fluorinated monoclinic HfO2(001) with 7.6 bridging F per nm², then modified by replacing O with 2 F at 5.7 per nm², recoil ejection of F from the surface, F sitting 2.37 Å below the top atom, 3-fold coordinated to substrate Hf, kicked straight out along the normal, lateral cell area 1.06 nm², 0 K; r2SCAN molecular dynamics (remark: not checked against measurements; it passes close to another atom; a weaker kick sends it skimming sideways, and might free it in the end); recoil energy threshold 16.3 eV; threshold recoil energy / frozen-atom removal energy 2.20